VSn₂S₅Se [Cm, no. 8], sheet, 1-layer slab; rVV10; E_form: -0.46 eV/atom